Calculated properties

formula & case & functional & remark & result \\
\hline
Q³ α-cristobalite SiO2(101) surface (4.9 SiOH nm⁻²) & band of the O-H stretch of OH bonded to two Hf (one mode per cell) at the reacting site after the step Hf-O-H* + Hf(NMe2)4 → Hf-O-Hf(NMe2)3* + HNMe2 (earlier: HfCl4 binds at O-H and loses Cl as HCl, then H2O replaces the grafted group's Cl with OH, releasing HCl (three times)), cell area 1.6 nm² & rev-vdW-DF2 & the product may have lower forms & mean length of the bonds involved in the stretch 0.970 angstrom \\
aqueous-phase Si-O bond breaking of the silylated oxide or low-k film cluster model Si(OH)3-OSi(CH3)3 by HF and H3O⁺ together & associative route in 1 M pre-associated etchant with 3 extra explicit solvent waters & PBE0-D3(BJ)/SMD//B3LYP-D4 & this method missed its lab check & Gibbs energy change ΔG for forming the prereaction complex from the separated reactants at 25 °C 12.8 kJ mol⁻¹; G(TS1) − ΣG(isolated reactants) at 25 °C (Si–F bond formation and 3 H transfers) 66.5 kJ mol⁻¹; Gibbs free energy of the first intermediate (adduct) relative to the separated reactants at 25 °C 30.3 kJ mol⁻¹; Gibbs free energy change from the isolated reactants to the second transition state (hydrogen transfer) at 25 °C 44.9 kJ mol⁻¹; ΔG of the second intermediate vs. separated reactants (adduct, 25 °C) 37.9 kJ mol⁻¹; relative Gibbs energy of the third transition state (hydrogen transfer, 25 °C, separated reactants = 0) 42.0 kJ mol⁻¹ \\